Simulation summary

[DFT (r2SCAN)] SrMgIn₂Ga in #119: Im ε_inter at ħω = 3 eV = 17, Im ε_inter at ħω = 5 eV = 4.0
[DFT (r2SCAN)] Ba2Mg15Ag2 in R-3m: Im ε_inter at ħω = 3 eV = 5.9, Im ε_inter at ħω = 5 eV = 1.5
[DFT (r2SCAN)] NiRhPt in #63: Im ε_inter at ħω = 3 eV = 12, Im ε_inter at ħω = 5 eV = 5.1
[DFT (r2SCAN)] MnGaGe in P4/nmm: Im ε_inter at ħω = 3 eV = 21, Im ε_inter at ħω = 5 eV = 12
[DFT (r2SCAN)] titanium diarsenide in #62: Im ε_inter at ħω = 3 eV = 29, Im ε_inter at ħω = 5 eV = 12
[r²SCAN+rVV10] Y₂Se₅ in #63: Im ε_inter at ħω = 0.5 eV = 25, Im ε_inter at ħω = 0.75 eV = 6.7, Im ε_inter at ħω = 1 eV = 4.1, Im ε_inter at ħω = 1.25 eV = 2.9, Im ε_inter at ħω = 1.5 eV = 2.2, Im ε_inter at ħω = 2 eV = 1.6
[r²SCAN+rVV10] La₈Ir₃AuTe₄ in #166: Im ε_inter at ħω = 3 eV = 16, Im ε_inter at ħω = 5 eV = 8.7
[r²SCAN+rVV10] SnBi2Se in P21/m: Im ε_inter at ħω = 3 eV = 16, Im ε_inter at ħω = 5 eV = 6.1
[DFT (r2SCAN)] RhIn6Ge2 in P-62m: Im ε_inter at ħω = 3 eV = 15, Im ε_inter at ħω = 5 eV = 4.3
[DFT (r2SCAN)] Pd4Cu3 in R-3m: Im ε_inter at ħω = 0.5 eV = 123, Im ε_inter at ħω = 0.75 eV = 52, Im ε_inter at ħω = 1 eV = 37, Im ε_inter at ħω = 1.25 eV = 30, Im ε_inter at ħω = 1.5 eV = 23, Im ε_inter at ħω = 2 eV = 16
[DFT (r2SCAN)] Sc₈Ru₂Pd in #44: Im ε_inter at ħω = 0.5 eV = 48, Im ε_inter at ħω = 0.75 eV = 24, Im ε_inter at ħω = 1 eV = 17, Im ε_inter at ħω = 1.25 eV = 24, Im ε_inter at ħω = 1.5 eV = 26, Im ε_inter at ħω = 2 eV = 19
[DFT (r2SCAN)] Ta₅Nb₆Pd in #71: Im ε_inter at ħω = 3 eV = 16, Im ε_inter at ħω = 5 eV = 16